Fe2CoNi (I4/mmm); MACE-MPA-0 (machine-learned potential); C44: 109.6 GPa; Poisson's ratio (Hill): 0.338; v_L (polycrystal): 5.186 km/s; transverse acoustic velocity v_T in polycrystalline form: 2.567 km/s; Debye temperature from elastic constants: 380.1 K
Ca2In2O5 (Pmm2); SevenNet-l3i5 (machine-learned potential); Debye temperature from elastic constants: 355.9 K